Calculated properties

With r²SCAN on HSE06 geometries, we obtain for Ti incorporated on the Hf sublattice in orthorhombic HfO2 (hafnium dioxide) (space group Pca21) (charge -2, spin 1, about C1 symmetry, nucleus: O with 3 Hf at 2.11 to 2.17 Å and 1 Ti at 2.19 Å, 2.19 Å from the atom with the most spin) (remark: the electron may be partly the host's own; in a test radical the isotropic part was over 25% off the all-electron value) an isotropic ¹⁷O hyperfine coupling a of 0.41 MHz and an axial ¹⁷O hyperfine coupling b (A∥ = a + 2b) of 0.51 MHz.